Simulation summary

rhombohedral Ga2Ta2Ti3C4 (space group #166), compare: mixture by PBE against the same mixture => energy in PBE above the mixture of its competing phases 20 meV per atom
rhombohedral Cu8ScBa (space group #160), compare: mixture by PBE against the same mixture => energy in PBE above the mixture of its competing phases 86 meV per atom
cubic Ti7N8 (space group #225), compare: mixture by PBE against the same mixture => energy in PBE above the mixture of its competing phases 11 meV per atom